When cubic Au3AsSe4 (P-43m) is calculated with SevenNet-0 (machine-learned potential), the E_f is -0.04 eV/atom.